Computed values

One impact of a neutral 25 eV Kr atom on a-SiO2 (free OH areal density 1.4 nm⁻²) (incident along the normal, on a line that passes 0.34 Å from O 0.6 Å below the top and 1.46 Å from Si 1.2 Å below the top, slab at 0 K) was studied in r²SCAN molecular dynamics (remark: the total energy wasn't well conserved; one trajectory, not a mean; a learned potential made the glass), where its kinetic energy of the remaining atoms at the end of the simulation (600 fs) equals 5.42 eV, its rise in the system's potential energy when the run ends at 600 fs equals 2.95 eV and its energy extracted by the damping forces emulating the rest of the solid over the whole 600 fs run equals 17.77 eV.
Within LAK on r²SCAN geometries, a Ga atom (neighbours O at 1.81, 1.89 and 1.89 Å; H at 1.83 Å; nearest metal Ga at 2.54 Å; 1.55 Å from the defect) at an O vacancy holding one H (charge 0; as H on metal; the missing O was bonded to 3 Ga; nearest metals Ga at 1.6 Å, Ga at 2.0 Å, Ga at 2.1 Å, Zn at 3.2 Å and Zn at 3.3 Å) in a-Ga-Zn-O (cation ratio Ga:Zn = 1:1) (remark: not checked against measurements; a learned potential made the glass; it may ionize in a larger cell; the isotropic part lacks core polarization; this form is never the stable one in HSE06) is found to have an A_iso(⁶⁹Ga) of 799 MHz, a ⁶⁹Ga principal HFCC (smallest in magnitude) of 750 MHz, an intermediate-magnitude ⁶⁹Ga A-tensor principal component of 758 MHz and a principal ⁶⁹Ga hyperfine coupling constant of largest magnitude of 889 MHz.
an isolated slab with 5 metal-atom layers built from bulk antipolar Pbca HfO2 in the (001) orientation (indexed on a 10.0 × 5.2 × 5.0 Å cell, bare) was studied in PBEsol on r²SCAN+rVV10 geometries (remark: not checked against measurements; it may have no barrier to the lower form; only metastable), where its surface formation energy (mean of both faces) equals 1.8 J m-2, its ΔE vs. bulk monoclinic (P21/c) equals 618.5 meV per cation and its magnitude of the vacuum-level step across the film equals 0.00 eV.
Within HSE06, an Os-for-Ti substitution (Os_{Ti}) in tetragonal SrTiO3 (charge +2, spin 1, about C1 symmetry, nucleus: Os with 6 O at 1.87 to 1.96 Å, part of the defect and with the most spin) (remark: transition-metal guests' couplings missed their lab check; much of the isotropic part may be the PAW potential's error; the PAW potential made test molecules' isotropic parts too large; some of the distortion may be the host's own; the orbital term is left out, and may be large; the isotropic part lacks core polarization; in a test radical the isotropic part was over 25% off the all-electron value) is found to have a ¹⁸⁹Os HFC constant a_iso of -323 MHz.
Within harmonic transition-state theory on optB88-vdW//rev-vdW-DF2, the reaction MoCl5* + B* → MoCl4* + BCl* on Mo(321) precovered with 16.2 B per nm² (1.11 nm² cell) (remark: the same calculation in rev-vdW-DF2 missed its lab check on clean surfaces' barriers; it may split as it lands; the search may have missed a lower arrangement of the layer; may be too fast, as any rise to the separated fragments isn't counted) is found to have a log10(kf/s⁻¹) at 200 °C, per site at unit coverages of 6.3, a log10(kf/s⁻¹) at 300 °C, per site at unit coverages of 7.5 and a log10(kf/s⁻¹) at 400 °C, per site at unit coverages of 8.4.
Within B3LYP-D4/C-PCM, NH3-mediated Si–N bond hydrolysis in Si(CH3)3–NHSiH3 (SiCN cluster model) in water (3 further explicit waters, etchant at 1 mol/L, associative path) (remark: this method missed its lab check; ωB97M-V's Si-N barriers are far below those from measured etch rates) is found to have a free energy rise between the two structures that determine the ωB97M-V barrier (25 °C) of 124.9 kJ mol⁻¹.
the intermediate in the aqueous cleavage of the Si-Br bond of Si(SiH3)3-Br (a cluster model of silicon after a halogen's etch) by water (2 further explicit waters, in pure water, associative path; at this point: adduct) was studied in ωB97M-V/SMD//B3LYP-D4, where its Wiberg bond order between the central Si and the leaving Br equals 0.29, its IAO charge on the central Si atom equals 0.32 e, its leaving-bromine IAO charge equals -0.67 e and its Wiberg bond order of the new Si–O bond equals 0.45.
Within PBEsol, P42/nmc tetragonal HfO2 containing 3.12% strontium and 6.25% niobium on the metal sites (stress-free, one quasi-random Hf29Nb2SrO64 cell) (remark: not checked against measurements; the tetragonal cell is distorted, and is tetragonal only on average) is found to have a shortest pseudocubic lattice parameter of 5.079 Å, a pseudocubic lattice parameter bpc, with apc ≤ bpc ≤ cpc of 5.085 Å and a longest cell edge in the pseudocubic setting of 5.143 Å.
an excess chlorine atom in a-Ru72B28 (in one cell, at the highest saddle of the easiest endless path, with nearby atoms B 1.82, Ru 2.24, Ru 2.25, Ru 2.30, Ru 2.51, Ru 2.76, Ru 2.79, Ru 2.87 Å away, without zero-point energy) was studied in PBEsol on rescaled r²SCAN geometries (remark: not checked against measurements; for H in metallic glasses such barriers are mostly above the measured ones; a learned potential made the glass), where its activation energy for permeation per atom relative to Cl2 gas equals 4.07 eV.
Within r2SCAN, brittle cleavage parallel to the (111) crystallographic plane of AlP [F-43m] (cut between atomic planes 2.37 Å apart, with Al outermost on one side and P on the other) (remark: may depend on the slab's thickness) is found to have an unrelaxed cleavage energy at full separation of 3.715 J m-2.
In on Si's site near the interface of SiO2 on Si(001) (model 3) (3.4 Å into the Si from interface 1) was studied in r2SCAN (remark: one site in one model; shallow levels aren't counted), where its stable charge state throughout the Si band gap equals -1 e.
Within LAK on r²SCAN geometries, an O atom (neighbours Ga at 1.82 Å (which has 4 O), Ga at 1.90 Å (5 O), Ga at 1.96 Å (5 O); 2.24 Å from the defect) at an O vacancy holding one H (charge +1; as H on metal; the missing O was bonded to 1 In and 3 Ga; nearest metals Ga at 1.9 Å, Ga at 2.1 Å, Ga at 2.5 Å, In at 2.5 Å and Ga at 3.2 Å) in non-crystalline In–Ga–Zn oxide with [In]:[Ga]:[Zn] = 1:4:1 (remark: such values missed their lab check; a learned potential made the glass) is found to have a ¹⁷O quadrupolar coupling constant C_Q of 4.34 MHz and a η (EFG) of 0.55.
Within G₀W₀@r²SCAN + r²SCAN+rVV10 relaxation energies, a Re-for-Cd substitution (Re_{Cd}) in zinc blende CdTe [F-43m] (remark: spin-orbit coupling matters here, and is left out; less sure for a partly filled d or f shell; not converged with the cell's size; not checked against measurements) is found to have a double donor level (+/2+) above Ev of 0.47 eV.
an extra Re atom in amorphous Ta50Si20N30 (relaxed from the largest voids, mean over sites) was studied in RPBE on r²SCAN geometries (remark: not checked against measurements; a learned potential made the glass; an estimate, as the glass settled further at some sites), where its solution energy with bulk rhenium as the reference state equals 0.92 eV.
a single Cl-for-O substitution in an amorphous oxide with cation composition In:Ga:Zn = 2:1:2 (mean over sites) was studied in DD-PBE0 (remark: a learned potential made the glass; not checked against measurements; a lower hop is often missed; one hop doesn't show how mobile it is; the sites that gave a value needn't be typical), where its smallest single-hop migration energy barrier for Cl at charge +1 equals 1.36 eV.
Within r²SCAN on rescaled PBEsol geometries, an unsupported nanowire of diameter 2.11 nm with its axis along [100], made of CoAl [Pm-3m] (88 atoms per repeat, as Al44Co44) (remark: this method missed its lab check on elements' work functions) is found to have a workfunction ϕ of 4.42 eV.
Al(CH3)ClI adsorbed on Al-terminated D023-ZrAl3(110) was studied in rev-vdW-DF2 (remark: this method missed its lab check; some starts fell apart, so it may be short-lived), where its surface binding energy of the adsorbate, Eb (negative if bound) equals -2.02 eV and its E_f [Al(s)/CH4(g)/HCl(g)/HI(g)/H2(g) references] equals -3.42 eV.
acac loss from adsorbed Ir(acac)(CO)2, giving Ir(CO)2* and acac*, over Ir(111) at a precoverage of 5.6 CO per nm² (1.61 nm² cell, acac: acetylacetonate) was studied in r²SCAN+rVV10//rev-vdW-DF2 (remark: the same calculation in rev-vdW-DF2 missed its lab check on clean surfaces' barriers; DFT didn't follow the whole path; it binds differently on the clean surface), where its ΔEa,app (covered − clean), with gas-phase reference states equals 0.67 eV.
InSb:B (F-43m, N_B = 4.5×10²⁰ cm⁻³, 3.12% of In sites) (periodic array of neutral dopants, at the undoped r2SCAN+rVV10 lattice, no spin-orbit coupling) was studied in r2SCAN (remark: not checked against measurements; the doped cell is a semimetal), where its conduction band velocity normalized to the undoped band's at the level one electron per dopant would reach (corrected for the dopant array's band folding) equals 0.98, its unfolded CB spectral weight at EF assuming 1 e⁻ per dopant equals 86 %, its site-projected CB weight on B (at the filling level for 1 electron/dopant) equals 3.5 % and its CB weight on replaced host atom (undoped, at EF for n = N_dopant) equals 1.7 %.
A Mg–Zr defect pair (Mg_{Al}–Zr_{Al}) in sapphire (Al2O3) (charge -1, spin 1/2, about C1 symmetry, nucleus: Al with 6 O at 1.78 to 2.00 Å, 3.62 Å from the atom with the most spin) was studied in HSE06 (remark: the isotropic part lacks core polarization), where its a_iso(²⁷Al) equals 25.1 MHz and its ²⁷Al anisotropic hyperfine constant b (A∥ = a + 2b) equals 1.17 MHz.
A C atom (bonded to 3 H and C; 3.7 Å above the adsorbate-free surface's top heavy atom) of intact adsorbed iPrOH on clean (110)-oriented NiAl surface (coverage 1.08 per nm²) was studied in r²SCAN ΔSCF on r²SCAN+rVV10 geometries (remark: not checked against measurements), where its initial-state part of the C 1s shift (relative to C bonded to 3 H and C in gaseous iPrOH, a mean over 2 such atoms, after adding the adsorbate-free surface's work function) equals 1.32 eV.
Within HSE06+D3(BJ), a vacant O site near the amorphous SiO2/monolayer MoS2 interface (3.5 Å into the amorphous SiO2 from interface 2, at a site bonded to 2 Si) (remark: one site in one model) is found to have a total spin magnetic moment (q = +1) of 1 Bohr magnetons, a shortest Si-Si distance across the vacancy in charge state +1 of 4.47 Å and a highest Hirshfeld atomic spin density, on Si, q = +1 of 0.67 Bohr magnetons.
Within HSE06 + one-dimensional multiphonon theory, a Ge-for-Zn substitution (Ge_{Zn}) in zinc blende ZnSe (net spin 0 μB at charge +2 and 1 μB at charge +1) (remark: other routes probably dominate; depends on where the coupling is taken; such values missed their lab check badly, and real capture can be far faster) is found to have a hole trapping cross-section at room temperature, direct multiphonon mechanism, trap charge +1 before capture of 2.8e-22 cm², a hole trapping cross-section at 150 K, direct multiphonon mechanism, trap charge +1 before capture of 3.3e-24 cm², a hole trapping cross-section at 450 K, direct multiphonon mechanism, trap charge +1 before capture of 2.5e-21 cm², a direct multiphonon hole capture coefficient at room temperature for the defect in charge state +1 of 3.4e-15 cm³/s and an Ea(σp) near 300 K, q = +1 before capture of 0.15 eV.
Within HSE06 ΔSCF on r²SCAN geometries, a metal with a share of the trapped electrons at interstitial H (charge -1; with two electrons trapped on metals) in a-In-Zn-O (cation ratio In:Zn = 1:2) (remark: not checked against measurements; a learned potential made the glass; without the cell's charged background, about 0.2 eV higher per unit of positive charge; most sites may ionize in a larger cell; most sites include a lasting rearrangement of the glass; most sites are probably less stable than at charge +1) is found to have a ΔEB(Zn 2p) relative to the Zn average in the defect-free film (mean of 16 sites where the atom is Zn) of -0.14 eV, a lowest shift in Zn 2p core-electron binding energy (ΔCEBE) among 16 zinc sites, measured from the zinc mean in the defect-free film of -0.98 eV and a XPS binding-energy shift of Zn 2p from the zinc average in the defect-free film (highest value among 16 sites where the probed atom is Zn) of 0.48 eV.